DFT results

HSE06 run on monoclinic PbHg2TeSSe [P2_1] finished: computed smallest direct gap = 1.984 eV
r2SCAN+SOC run on epsilon-Au3In, at 9 GPa finished: N(E) within ~0.2 eV of EF = 0.281 states/eV per atom
r2SCAN+D3(BJ)-ATM run on monoclinic TaPt2Se5Te [Cm] finished: computed E_gap = 0.0 eV
r2SCAN+D3(BJ)-ATM run on hexagonal SrCuGe [P6_3/mmc], +1.6% equibiaxial strain in (11-20) finished: volume = 24 Å³/atom
PBEsol run on zincblende MgTe, uniaxial strain ∥ [001]: +2.4% finished: lowest optical phonon frequency at Γ (imaginary shown as negative) = 236.3 cm⁻¹, orientation-averaged phonon thermal conductivity at 300 K = 11.37 W/(m·K), phonon thermal conductivity κph in the plane normal to c at 300 K = 11.10 W/(m·K), c-axis component of the lattice thermal conductivity tensor at 300 K = 11.91 W/(m·K), average lattice thermal conductivity of the isotopically pure crystal at 300 K = 11.74 W/(m·K)
MS-PBEl run on Ga3AlP2Sb2 [P3m1] finished: volume = 25 Å³/atom
HSE06 run on tetragonal HfTiSi [P4/nmm], uniaxial strain ∥ [110]: +0.8% finished: lowest optical phonon frequency at Γ (imaginary shown as negative) = 108.5 cm⁻¹
HSE06 run on tetragonal Al4PAs2Sb [P-4m2] finished: computed smallest direct gap = 1.665 eV
BEEF-vdW run on monoclinic HfSn2PtS8 [C2/m] (remark: without LO-TO splitting) finished: top zone-centre optical mode = 329 cm⁻¹
r2SCAN run on tetragonal Au4Si [I-42m], uniaxial strain ∥ [110]: -1.5% finished: lowest optical phonon frequency at Γ (imaginary shown as negative) = 30.09 cm⁻¹
PBEsol+DMFT run on trigonal Hf2Nb2VN5 [P3m1] finished: largest paramagnetic-state d-shell local moment at long times = 0.102 μ_B, maximum instantaneous local moment of a d shell = 1.698 μ_B, quasiparticle mass enhancement = 1.066
HSE06+D3(BJ) run on VNIF3 [P-1] finished: lowest optical phonon frequency at Γ (imaginary shown as negative) = 48.86 cm⁻¹